First-principles data

formula & system & functional & remark & result \\
\hline
Hf$_{2}$Cu/GaN(000-1) stack & - & r2SCAN with HSE06 band edges & this method failed its lab check & n-type Schottky barrier height -0.10 eV; p-type Schottky barrier height 3.26 eV \\
crystalline Ta$_{3}$Ir on an amorphous ZrO$_{2}$ substrate, with 2 interfacial O atoms per nm² & - & r2SCAN with HSE06 band edges & a learned potential made the glass; doubtful & p-type Schottky barrier height 3.899 eV \\
Si$_{0.5}$Ge$_{0.5}$ on (111) Si with Mg substitution for either Ge or Si at the interface & 0.65×10¹⁴ per cm² & r²SCAN & the alloy is an ordered stand-in & segregation energy from bulk Si -0.49 eV; energy to transfer the dopant from the Si$_{0.5}$Ge$_{0.5}$ interior to the interface 0.07 eV \\
BeO(10-10)/RuAl(100) junction & - & r2SCAN+rVV10 & this method missed its lab check & cross-plane DC dielectric constant of the film 6.70 \\
BiY$_{0.25}$Al$_{0.75}$O$_{3}$/SrTi$_{0.5}$Sn$_{0.5}$O$_{3}$ heterojunction, strained to SrTiO$_{3}$ (001) & - & a dielectric-dependent hybrid+SOC & - & VBO (first layer relative to the second layer) 1.064 eV; calculated E$_{g}$(first layer) 3.207 eV; calculated E$_{g}$(second layer) 5.305 eV \\
CaAgP(0001)/Cu$_{2}$ZnSiS$_{4}$(010) heterojunction & - & r2SCAN+rVV10 with HSE06 band edges & - & VBO (film relative to the substrate) 2.85 eV; CBO (film relative to the substrate) 0.30 eV \\
HfRu/AlN(10-10) stack & - & r²SCAN & - & interfacial energy γ 2.59 J/m^2 \\
P63/mmc Ti2GaN(0001) on P63mc CdSe(0001)A & - & r2SCAN+rVV10 with HSE06 band edges & this method failed a lab check: a barrier's change between two metals on one substrate & n-type Schottky barrier height 0.04 eV; p-type Schottky barrier height 1.42 eV \\